CsPbCl3 in Pnma | PBE+D3 | energy difference ΔE with respect to the Pm3̄m phase: 7.48 meV per atom
Ru in Fm-3m | CHGNet 0.3.0 (machine-learned potential) | B0: 284 GPa [experiment: Ru (P63/mmc): bulk modulus 320.8 GPa (298 K, isothermal)]
Zr₃GeO₈ in Amm2 | r2SCAN | me*: 0.77 m_0
strontium iron oxide (SrFeO₂) in P4/mmm | PBEsol | B0: 114 GPa